Simulation summary

PBEsol + transition-state theory with r²SCAN vibrations gives PtAl (P2<sub>1</sub>3) (stoichiometric composition) (remark: the same calculation in r2SCAN missed its lab check on diffusion in compounds; a lower path may exist) a Arrhenius activation energy at 300 °C of the net-transport (not tracer) diffusivity of Pt of 3.94 eV, a log10 of the net-transport (not tracer) diffusivity of Pt in cm²/s at 100 °C of -53.1, a log10 of the net-transport (not tracer) diffusivity of Pt in cm²/s at 300 °C of -34.5 and a log10 of the net-transport (not tracer) diffusivity of Pt in cm²/s at 400 °C of -29.4. PBEsol + transition-state theory with r²SCAN vibrations predicts that Pt<sub>2</sub>Si (I4/mmm) (Pt-rich by 0.2 at.%) (remark: the same calculation in r2SCAN missed its lab check on diffusion in compounds; a lower path may exist) has a Arrhenius activation energy at 300 °C of the net-transport (not tracer) diffusivity of Pt (along c) of 2.88 eV, a log10 of the net-transport (not tracer) diffusivity of Pt in cm²/s at 100 °C (along c) of -37.5, a log10 of the net-transport (not tracer) diffusivity of Pt in cm²/s at 300 °C (along c) of -23.9 and a log10 of the net-transport (not tracer) diffusivity of Pt in cm²/s at 400 °C (along c) of -20.2. r²SCAN + transition-state theory with r²SCAN vibrations predicts that Pt<sub>2</sub>Al<sub>3</sub> (P-3m1) (stoichiometric composition) (remark: this method missed its lab check on diffusion in compounds; a lower path may exist) has a Arrhenius activation energy at 300 °C of the net-transport (not tracer) diffusivity of Pt (in the basal plane) of 3.79 eV, a log10 of the net-transport (not tracer) diffusivity of Pt in cm²/s at 100 °C (in the basal plane) of -51.8, a log10 of the net-transport (not tracer) diffusivity of Pt in cm²/s at 300 °C (in the basal plane) of -33.9, a log10 of the net-transport (not tracer) diffusivity of Pt in cm²/s at 400 °C (in the basal plane) of -29.0, a prefactor of the net-transport (not tracer) diffusivity of Pt (in the basal plane) of 0.3 cm²/s and an activation volume of the net-transport (not tracer) diffusivity of Pt (in the basal plane) of -0.22 atomic volumes.